Relaxed structures from a DFT study of In on P's site at the In core of the 30° Shockley partial in InP (F-43m)

They can include metastable forms and reference structures, such as a clean host or a free molecule. Learned potentials proposed many of the starting structures, and made any amorphous part.

The defect in the dipole's cell (In289P287), relaxed in r2SCAN:
576
Lattice="22.3452 -20.4671 0.9988 21.172 20.4671 -0.9253 0 0 16.707" pbc="T T T"
P 13.007 9.772 -0.388
In 29.903 10.656 -0.355
In 27.538 7.244 -0.255
P 27.506 9.798 -0.26
In 15.43 10.626 -0.265
P 17.893 6.389 -0.212
P 25.138 6.384 -0.185
In 20.311 7.231 -0.177
P 20.28 9.786 -0.2
In 22.693 10.634 -0.199
P 15.461 13.188 -0.245
P 22.695 13.191 -0.167
In 17.883 14.04 -0.172
In 25.099 14.045 -0.204
P 22.811 2.972 -0.087
In 17.968 3.838 -0.138
In 25.216 3.828 -0.115
P 17.961 16.6 -0.088
P 25.125 16.599 -0.123
In 20.384 17.471 -0.066
In 15.861 0.441 0.047
In 30.387 0.602 0.043
P 13.522 -0.479 0.144
P 20.543 -0.426 0.061
P 27.954 -0.389 0.093
In 22.949 0.418 0.057
P 18.304 -3.823 0.213
P 25.624 -3.81 0.233
In 20.714 -2.977 0.187
In 13.55 -3.033 0.294
In 28.062 -2.957 0.303
P 30.53 -7.246 0.418
P 32.979 -3.816 0.41
In 11.176 -6.561 0.475
In 32.963 -6.377 0.498
P 11.226 -4.046 0.49
P 8.735 -7.271 0.61
In 6.344 -3.003 0.731
In 35.4 -2.982 0.811
P 6.39 -0.441 0.868
In 4.056 0.472 0.985
P 35.835 -0.434 1.123
P 42.968 -0.438 1.087
In 40.577 0.431 1.146
P 4.403 3.005 1.236
In 6.856 3.83 1.303
In 36.025 3.978 1.447
P 6.918 6.384 1.425
P 36.004 6.511 1.525
P 9.973 -0.636 1.629
In 33.71 0.811 1.561
P 33.602 3.307 1.638
In 9.357 7.195 1.628
P 11.892 2.918 1.724
In 31.131 7.316 1.688
P 31.126 9.858 1.721
In 11.796 10.646 1.685
P 14.245 6.374 1.779
P 28.746 6.431 1.835
P 16.65 9.785 1.836
In 26.303 10.642 1.837
In 14.304 3.819 1.857
In 28.797 3.875 1.907
P 21.522 6.38 1.918
In 16.667 7.227 1.866
In 23.932 7.229 1.905
P 23.899 9.786 1.886
In 19.069 10.633 1.888
P 19.087 13.192 1.918
P 26.3 13.196 1.87
In 21.501 14.047 1.931
P 19.184 2.977 1.971
P 26.417 2.978 1.979
In 21.596 3.825 1.989
P 21.563 16.605 2.018
In 23.973 17.473 1.992
P 24.192 -0.432 2.136
In 12.243 0.408 2.147
In 26.601 0.422 2.105
In 21.94 -16.615 2.23
P 16.949 -0.426 2.196
In 19.35 0.428 2.153
P 19.533 -17.476 2.264
P 22.003 -14.058 2.323
In 24.418 -13.211 2.336
In 22.007 -6.379 2.348
P 21.944 -3.825 2.278
In 17.107 -2.978 2.306
In 24.361 -2.984 2.296
In 17.237 -13.15 2.373
P 24.439 -10.655 2.374
P 17.217 -10.604 2.413
In 19.627 -9.772 2.37
In 26.86 -9.817 2.427
P 26.848 -7.263 2.405
P 19.594 -7.22 2.359
In 14.755 -6.397 2.443
P 29.287 -3.871 2.406
P 14.711 -3.842 2.409
In 31.525 -0.43 2.441
In 29.271 -6.415 2.488
In 9.961 -3.1 2.473
P 31.724 -10.701 2.579
In 12.374 -9.805 2.552
P 12.357 -7.257 2.601
P 34.159 -7.253 2.635
In 31.785 -3.095 2.562
In 7.53 -6.43 2.709
In 36.584 -6.41 2.831
P 7.557 -3.879 2.77
In 7.822 0.43 2.798
P 36.644 -3.845 2.902
In 39.088 -3.013 3
P 2.971 -0.435 3.093
P 39.352 -0.457 3.206
In 0.582 0.437 3.15
In 36.975 0.411 3.292
P 8.134 2.927 3.375
P 37.11 2.983 3.515
In 34.768 7.278 3.637
P 10.583 6.3 3.74
In 10.593 3.719 3.752
In 32.32 3.988 3.778
P 32.338 6.518 3.766
P 13.006 9.767 3.796
In 29.919 10.669 3.825
In 13.002 7.198 3.85
In 27.539 7.265 3.929
P 27.514 9.818 3.919
In 15.425 10.634 3.914
P 15.449 13.2 3.932
P 15.528 2.966 3.983
P 29.947 3.081 4.036
In 17.954 3.817 4.045
P 17.887 6.374 3.966
P 25.144 6.386 3.993
In 20.305 7.224 4.001
P 20.283 9.782 3.976
In 22.696 10.637 3.978
P 22.711 13.197 4.009
In 17.873 14.043 4.006
In 25.119 14.059 3.973
P 22.81 2.972 4.087
In 25.21 3.827 4.063
P 17.934 16.603 4.096
P 25.187 16.62 4.052
In 20.356 17.464 4.112
P 20.586 -0.435 4.226
In 15.663 0.423 4.247
In 22.983 0.42 4.215
P 23.126 -17.473 4.32
In 25.547 -16.614 4.332
P 27.61 -0.47 4.294
In 18.336 -16.617 4.367
P 25.621 -14.059 4.431
In 20.799 -13.203 4.419
P 23.206 -7.242 4.446
P 18.323 -3.838 4.387
P 25.574 -3.848 4.404
In 20.726 -2.987 4.36
In 28.009 -3.009 4.442
P 13.222 -0.436 4.372
In 29.906 0.524 4.362
P 18.391 -14.056 4.453
In 28.047 -13.22 4.505
P 28.08 -10.662 4.528
P 20.812 -10.645 4.458
In 16 -9.793 4.515
In 23.227 -9.798 4.46
P 15.976 -7.242 4.514
In 18.38 -6.391 4.45
In 25.626 -6.403 4.479
In 13.477 -2.986 4.476
P 13.598 -10.647 4.606
P 30.521 -7.261 4.599
In 30.509 -9.825 4.65
In 11.113 -6.353 4.664
In 32.964 -6.438 4.746
P 33.018 -3.896 4.698
P 11.058 -3.763 4.684
P 8.73 -7.246 4.79
In 6.432 -2.996 4.901
In 33.292 0.558 4.894
In 35.431 -3.002 5.005
P 6.736 -0.437 4.992
In 4.291 0.429 5.128
P 35.631 -0.44 5.298
P 42.864 -0.442 5.273
In 40.472 0.427 5.342
P 4.442 2.982 5.403
In 6.882 3.813 5.461
In 35.903 3.869 5.608
P 6.929 6.372 5.589
P 35.952 6.421 5.708
P 33.524 2.998 5.757
In 9.361 7.191 5.8
P 11.844 2.883 5.932
In 31.135 7.299 5.886
P 31.126 9.843 5.9
In 11.804 10.62 5.883
In 14.277 3.788 6.047
P 14.232 6.35 5.963
P 28.73 6.463 6.033
In 16.656 7.214 6.041
P 16.647 9.776 6.007
In 26.3 10.636 6.018
P 19.19 2.974 6.146
In 28.752 3.919 6.103
P 21.523 6.376 6.094
In 23.933 7.225 6.082
P 23.897 9.782 6.063
In 19.067 10.628 6.061
P 19.09 13.188 6.087
P 26.293 13.189 6.054
In 21.504 14.047 6.101
In 23.978 17.483 6.146
P 26.388 2.977 6.171
In 21.601 3.82 6.168
P 21.569 16.606 6.179
P 16.971 -0.439 6.293
P 31.366 -0.411 6.324
In 19.366 0.424 6.288
In 21.918 -16.614 6.413
P 24.096 -0.452 6.358
In 26.472 0.419 6.369
P 19.508 -17.482 6.45
P 21.994 -14.058 6.503
In 24.409 -13.201 6.516
P 19.575 -7.243 6.545
In 21.988 -6.399 6.53
P 14.711 -3.856 6.535
P 21.923 -3.844 6.465
In 17.105 -2.99 6.462
In 24.338 -3.001 6.475
In 17.186 -13.201 6.551
P 17.191 -10.645 6.599
P 24.439 -10.646 6.552
In 19.601 -9.798 6.551
In 26.862 -9.805 6.607
P 26.856 -7.248 6.58
In 14.758 -6.41 6.601
P 29.239 -3.842 6.574
In 31.655 -2.94 6.63
In 12.108 0.4 6.569
In 12.371 -9.819 6.688
P 12.358 -7.271 6.69
In 29.283 -6.402 6.663
P 31.727 -10.707 6.757
P 34.18 -7.288 6.852
In 7.524 -6.445 6.899
In 9.928 -3.099 6.913
In 36.591 -6.402 7.021
P 7.528 -3.899 6.991
P 36.64 -3.835 7.115
In 39.074 -2.989 7.188
P 2.996 -0.423 7.177
In 7.685 0.448 7.224
In 0.598 0.438 7.256
P 39.201 -0.425 7.39
In 36.771 0.455 7.467
P 8.092 2.964 7.578
P 9.935 -0.627 7.74
P 37.053 3.001 7.699
In 34.746 7.269 7.812
In 10.563 3.738 7.949
In 32.344 3.838 7.885
P 10.576 6.313 7.921
P 32.349 6.408 7.925
In 13.002 7.194 8.035
P 13.016 9.76 7.986
In 29.905 10.645 8.002
P 17.895 6.384 8.14
In 27.525 7.26 8.131
P 27.5 9.809 8.107
In 15.435 10.63 8.089
P 15.466 13.194 8.107
In 25.098 14.046 8.149
P 15.559 2.968 8.156
P 29.966 2.999 8.153
In 17.971 3.833 8.218
P 25.131 6.383 8.179
In 20.312 7.227 8.176
P 20.281 9.783 8.152
In 22.693 10.632 8.155
P 22.695 13.189 8.185
In 17.887 14.047 8.176
P 25.127 16.599 8.228
P 22.798 2.968 8.277
In 25.2 3.826 8.259
P 17.96 16.607 8.254
In 20.382 17.476 8.28
P 20.516 -0.437 8.425
P 27.756 -0.442 8.416
In 15.867 0.436 8.402
In 22.914 0.414 8.434
In 30.146 0.451 8.354
P 23.134 -17.475 8.482
In 18.294 -16.625 8.541
In 25.557 -16.613 8.489
In 20.702 -2.989 8.541
P 13.526 -0.482 8.499
P 18.374 -14.065 8.629
P 25.627 -14.058 8.596
In 20.784 -13.209 8.596
P 20.809 -10.651 8.634
In 23.224 -9.801 8.638
P 23.209 -7.245 8.622
In 18.359 -6.394 8.63
P 18.293 -3.837 8.567
P 25.567 -3.845 8.582
In 13.551 -3.036 8.649
In 27.986 -2.989 8.63
In 28.057 -13.225 8.672
P 28.088 -10.662 8.702
In 15.977 -9.8 8.692
P 15.95 -7.243 8.695
In 25.629 -6.401 8.656
P 13.566 -10.639 8.782
In 30.516 -9.813 8.823
P 30.525 -7.242 8.773
In 11.175 -6.565 8.83
P 11.227 -4.05 8.845
P 32.962 -3.762 8.777
In 32.945 -6.341 8.876
P 8.735 -7.279 8.966
In 6.344 -3.001 9.084
In 35.401 -2.938 9.196
P 6.394 -0.44 9.217
In 4.062 0.474 9.329
P 42.918 -0.428 9.415
In 40.507 0.425 9.45
P 35.583 -0.395 9.571
P 4.408 3.007 9.587
In 6.86 3.834 9.655
In 35.902 3.882 9.825
P 6.921 6.389 9.778
P 35.958 6.434 9.883
P 9.975 -0.637 9.983
P 33.5 3.111 10.003
In 9.361 7.201 9.982
In 31.146 7.266 10.024
In 11.796 10.663 10.042
P 11.894 2.915 10.079
P 14.251 6.365 10.136
P 31.129 9.818 10.065
In 14.307 3.812 10.213
P 28.754 6.396 10.191
In 16.67 7.225 10.218
P 16.656 9.783 10.185
P 23.896 9.787 10.244
In 19.073 10.634 10.238
In 26.296 10.652 10.199
P 26.296 13.204 10.226
P 19.182 2.974 10.331
P 26.422 2.97 10.344
In 28.819 3.835 10.273
P 21.518 6.379 10.276
In 23.927 7.229 10.267
P 19.092 13.193 10.265
In 21.504 14.05 10.281
In 23.974 17.477 10.34
P 31.247 -0.466 10.445
In 21.593 3.824 10.355
P 21.565 16.608 10.362
P 24.169 -0.442 10.511
In 12.245 0.406 10.501
In 19.348 0.425 10.524
In 26.569 0.414 10.5
P 19.507 -17.484 10.606
In 21.918 -16.619 10.575
P 21.927 -3.837 10.635
P 16.948 -0.431 10.557
P 21.996 -14.061 10.673
In 17.189 -13.193 10.729
In 24.413 -13.21 10.688
P 24.44 -10.652 10.727
In 19.605 -9.793 10.724
P 19.581 -7.238 10.713
In 21.994 -6.392 10.703
P 29.228 -3.846 10.75
In 17.106 -2.984 10.662
In 24.342 -2.994 10.656
In 33.5 0.654 10.692
P 17.196 -10.639 10.768
In 26.863 -9.809 10.78
P 26.853 -7.251 10.757
In 14.751 -6.406 10.796
In 29.276 -6.402 10.841
P 14.71 -3.85 10.763
In 9.961 -3.1 10.826
In 31.651 -2.967 10.807
P 31.728 -10.692 10.934
In 12.37 -9.822 10.903
P 12.354 -7.271 10.953
P 34.163 -7.229 10.989
In 7.528 -6.428 11.06
P 7.556 -3.877 11.122
In 36.596 -6.403 11.183
In 7.822 0.431 11.151
P 36.657 -3.842 11.259
In 39.102 -3.008 11.35
P 2.969 -0.431 11.43
P 39.364 -0.456 11.546
In 0.58 0.442 11.467
In 36.973 0.382 11.623
P 8.135 2.929 11.728
P 37.091 2.965 11.873
In 34.769 7.275 11.991
In 10.593 3.72 12.104
In 32.373 3.983 12.132
P 10.585 6.301 12.092
P 32.342 6.514 12.126
P 13.012 9.766 12.139
In 13.004 7.197 12.2
In 29.921 10.664 12.16
P 15.528 2.964 12.34
P 30.032 2.971 12.344
P 17.885 6.375 12.321
P 25.149 6.382 12.348
In 27.546 7.258 12.273
P 20.281 9.786 12.331
P 27.516 9.812 12.268
In 15.432 10.63 12.263
In 22.693 10.642 12.333
P 15.46 13.192 12.279
In 25.115 14.067 12.328
P 22.82 2.972 12.449
In 17.952 3.818 12.401
In 25.224 3.822 12.428
In 20.302 7.227 12.357
P 22.708 13.202 12.362
In 17.882 14.038 12.355
P 17.949 16.596 12.44
P 25.184 16.627 12.405
In 20.367 17.465 12.46
P 20.601 -0.432 12.595
P 27.741 -0.45 12.624
In 15.66 0.421 12.605
In 23.003 0.421 12.604
In 30.13 0.388 12.569
P 23.126 -17.469 12.657
In 18.31 -16.621 12.708
In 25.547 -16.608 12.678
P 18.326 -3.836 12.744
In 20.73 -2.984 12.722
P 13.22 -0.438 12.727
P 18.386 -14.059 12.802
P 25.626 -14.052 12.78
In 20.794 -13.203 12.768
P 20.812 -10.644 12.81
In 23.227 -9.795 12.812
P 23.21 -7.239 12.799
In 18.381 -6.39 12.805
In 25.632 -6.398 12.836
P 25.57 -3.843 12.762
In 13.477 -2.987 12.828
In 27.993 -2.995 12.819
In 28.052 -13.207 12.857
P 28.091 -10.646 12.88
In 16.001 -9.794 12.868
P 15.977 -7.243 12.868
P 30.536 -7.225 12.948
P 13.6 -10.65 12.959
In 30.521 -9.798 13.001
In 11.112 -6.355 13.013
In 32.957 -6.317 13.049
P 11.057 -3.764 13.036
P 32.99 -3.73 12.953
P 8.73 -7.25 13.135
In 6.429 -2.993 13.253
P 6.73 -0.434 13.343
In 35.464 -2.971 13.361
In 4.283 0.432 13.474
In 33.602 0.651 13.5
P 42.913 -0.444 13.606
In 40.537 0.438 13.651
P 35.869 -0.462 13.771
P 4.439 2.985 13.751
In 6.88 3.815 13.812
P 6.93 6.376 13.939
In 35.957 3.913 13.981
P 35.982 6.46 14.065
In 9.362 7.198 14.149
P 33.572 3.122 14.195
In 31.131 7.33 14.219
P 31.125 9.868 14.246
In 11.801 10.645 14.204
P 11.841 2.883 14.285
P 14.231 6.351 14.314
In 14.274 3.789 14.4
In 28.814 3.872 14.394
P 21.524 6.381 14.447
P 28.751 6.428 14.354
In 16.655 7.215 14.395
In 23.934 7.229 14.431
P 16.647 9.776 14.361
P 23.898 9.785 14.415
In 19.066 10.629 14.416
In 26.302 10.637 14.366
P 19.089 13.189 14.443
P 26.293 13.19 14.405
P 19.191 2.978 14.5
P 26.434 2.972 14.521
In 21.602 3.826 14.522
In 21.502 14.049 14.456
P 21.568 16.608 14.535
In 23.977 17.486 14.503
P 16.972 -0.435 14.648
P 31.506 -0.352 14.63
In 19.367 0.429 14.646
P 24.205 -0.429 14.715
In 26.62 0.416 14.738
P 19.523 -17.471 14.78
In 21.929 -16.606 14.753
P 22.005 -14.049 14.848
P 21.945 -3.826 14.823
In 17.107 -2.985 14.817
In 24.364 -2.983 14.845
In 17.213 -13.175 14.905
In 24.418 -13.191 14.866
P 24.45 -10.634 14.902
In 19.617 -9.781 14.904
P 19.59 -7.226 14.898
P 26.874 -7.229 14.934
In 22.004 -6.382 14.885
P 14.713 -3.85 14.888
P 29.276 -3.81 14.925
In 12.103 0.401 14.921
P 17.208 -10.623 14.952
In 12.375 -9.808 15.036
In 26.873 -9.79 14.961
P 12.36 -7.262 15.041
In 14.761 -6.403 14.952
In 29.302 -6.374 15.02
In 31.696 -2.895 14.994
P 31.728 -10.698 15.104
P 34.174 -7.257 15.141
In 7.524 -6.446 15.247
P 7.526 -3.899 15.342
In 9.925 -3.099 15.266
In 36.598 -6.416 15.366
P 36.663 -3.857 15.454
In 39.099 -3.005 15.536
P 3.002 -0.421 15.532
In 0.607 0.442 15.612
In 7.677 0.448 15.578
P 39.416 -0.457 15.748
In 37.067 0.468 15.814
P 8.087 2.964 15.93
P 37.136 3.024 16.047
P 9.929 -0.626 16.093
In 34.778 7.324 16.16
In 10.559 3.739 16.301
In 32.372 4.01 16.255
P 10.573 6.315 16.271
P 32.359 6.544 16.288
In 12.996 7.203 16.379
P 15.557 2.973 16.509
P 30.015 3.109 16.5
P 23.135 -17.47 16.831
In 25.558 -16.613 16.84
In 18.36 -16.597 16.891
P 25.628 -14.057 16.947
In 20.814 -13.189 16.947
P 18.408 -14.039 16.981
In 28.058 -13.225 17.024
P 20.829 -10.631 16.987
In 15.995 -9.772 17.044
In 23.242 -9.781 16.99
P 15.962 -7.219 17.048
P 23.232 -7.223 16.975
In 18.372 -6.378 16.982
In 25.653 -6.373 17.012
P 28.089 -10.663 17.054
P 13.582 -10.593 17.135
In 30.516 -9.814 17.175
